First-principles data

[r²SCAN] scheelite-type CaMoO4 in I41/a: mean longitudinal optical phonon energy ħω_LO = 60 meV